| Formula | Space group | Method | CIE L* | a* value | Colour coordinate b* | C* value in CIELAB color space |
|---|---|---|---|---|---|---|
| Y2Ir2Ag | Immm | r²SCAN | 75 | 1 | 4 | 4 |